First-principles data

Task: estimate the r2SCAN+rVV10//rev-vdW-DF2 result for the reaction SiH3Cl* → SiH2Cl* + H* on Si-terminated TaSi2(10-12) precovered with 11.8 Si per nm² (1.53 nm² cell) (remark: not checked against measurements).
Answer: ΔE_rxn (species adsorbed separately) -1.33 eV